TiSeTe (P3m1); DFT (LDA); C33: 66.92 GPa; C44: 22.63 GPa
delafossite CuAlO2 (R-3m); PBEsol+D3; C33: 579.4 GPa; C44: 23.93 GPa; polycrystalline Poisson's ratio ν (Hill average): 0.325; polycrystalline longitudinal elastic wave velocity vl: 7.315 km s⁻¹; isotropic aggregate VS: 3.722 km s⁻¹; Debye temperature ΘD from the average sound velocity: 580.5 K